First-principles data

With PBEsol ΔSCF on r2SCAN+rVV10 geometries, we obtain for an O atom (bonded to C, and to Hf of the surface; one of 3 alike) of intact adsorbed dicobalt hexacarbonyl tert-butylacetylene on hydroxylated monoclinic HfO2(-111) surface (2.3 terminal OH/nm², 2.3 bridging OH/nm²) (adsorbate coverage of 0.76 per nm²) (remark: its lab check passed, but had no case like this; less sure, as electrons probably drifted into a level that the hole pulls down) an E_B(O 1s) (adsorbate-free surface E_vac = 0, calibrated to one experimental line) of 539.31 eV and an O 1s chemical shift referenced to the substrate's own O 1s line of 3.97 eV.
With PBEsol ΔSCF on r2SCAN+rVV10 geometries, we obtain for a surface O atom (bonded to Si, and to Co of the adsorbate; 0.3 Å below the adsorbate-free surface's top heavy atom) beside the adsorbed product of the step O-Co(C5H5)* + H2S → O-Co(SH)* + CpH (earlier: CoCp2 binds at O-H and loses Cp as CpH) on α-cristobalite SiO2(101) with 4.9 single silanols per nm² (coverage 0.61 per nm²) (remark: its lab check passed, but had no case like this; the product may have lower forms) an E_B(O 1s) (adsorbate-free surface E_vac = 0, calibrated to one experimental line) of 536.14 eV and an O 1s chemical shift referenced to the substrate's own O 1s line of -1.80 eV.
Calculations on an O atom (in a molecule with no bond to the surface; bonded to H and C; accepting an H bond from O, donating an H bond to O) of intact adsorbed 2,2,6,6-tetramethyl-3,5-heptanedione (enol) on hydroxylated α-Al2O3(0001), with 15.3 bridging OH per nm² (coverage 0.73 per nm²) with r2SCAN ΔSCF on r2SCAN+rVV10 geometries (remark: its lab check passed, but had no case like this) yield an E_B(O 1s) (adsorbate-free surface E_vac = 0, calibrated to one experimental line) of 538.10 eV, an O 1s chemical shift referenced to the substrate's own O 1s line of 3.86 eV, an initial-state contribution to the O 1s core-level shift relative to the substrate peak of 3.40 eV and a core-hole screening contribution to the O 1s BE shift relative to the substrate signal of 0.46 eV.